Crystal	Theory	Result
InₓGa₁₋ₓAs (x = 0.25)–In₀.₂₅Al₀.₁₂₅Ga₀.₆₂₅As heterointerface, strained to In₀.₁₂₅Al₀.₈₇₅As (001)	HSE06 + SOC	conduction-band offset (In₀.₂₅Al₀.₁₂₅Ga₀.₆₂₅As minus In₀.₂₅Ga₀.₇₅As) 0.134 eV; valence-band offset (In₀.₂₅Ga₀.₇₅As minus In₀.₂₅Al₀.₁₂₅Ga₀.₆₂₅As) 0.0666 eV; calculated Eg(In₀.₂₅Ga₀.₇₅As) 0.908 eV; calculated Eg(In₀.₂₅Al₀.₁₂₅Ga₀.₆₂₅As) 1.11 eV
AlₓGa₁₋ₓN (x = 0.0625)–AlN heterointerface, strained to Al₀.₄₃₇₅Ga₀.₅₆₂₅N (0001)	HSE06 + SOC	conduction-band offset (AlN minus Al₀.₀₆₂₅Ga₀.₉₃₇₅N) 1.30 eV; calculated Eg(Al₀.₀₆₂₅Ga₀.₉₃₇₅N) 3.41 eV; calculated Eg(AlN) 5.32 eV
In₀.₅₆₂₅Al₀.₁₂₅Ga₀.₃₁₂₅As–GaAs₁₋ₓSbₓ (x = 0.5625) heterointerface, strained to InP (110)	HSE06 + SOC	conduction-band offset (GaAs₀.₄₃₇₅Sb₀.₅₆₂₅ minus In₀.₅₆₂₅Al₀.₁₂₅Ga₀.₃₁₂₅As) 0.423 eV; valence-band offset (In₀.₅₆₂₅Al₀.₁₂₅Ga₀.₃₁₂₅As minus GaAs₀.₄₃₇₅Sb₀.₅₆₂₅) -0.502 eV; calculated Eg(In₀.₅₆₂₅Al₀.₁₂₅Ga₀.₃₁₂₅As) 0.774 eV; calculated Eg(GaAs₀.₄₃₇₅Sb₀.₅₆₂₅) 0.695 eV
AlₓGa₁₋ₓAs (x = 0.125)–In₀.₃₇₅Al₀.₆₂₅P₀.₇₅Sb₀.₂₅ heterointerface, strained to GaAs (001)	HSE06 + SOC	conduction-band offset (In₀.₃₇₅Al₀.₆₂₅P₀.₇₅Sb₀.₂₅ minus Al₀.₁₂₅Ga₀.₈₇₅As) 0.0357 eV; valence-band offset (Al₀.₁₂₅Ga₀.₈₇₅As minus In₀.₃₇₅Al₀.₆₂₅P₀.₇₅Sb₀.₂₅) -0.0850 eV; calculated Eg(Al₀.₁₂₅Ga₀.₈₇₅As) 1.44 eV; calculated Eg(In₀.₃₇₅Al₀.₆₂₅P₀.₇₅Sb₀.₂₅) 1.39 eV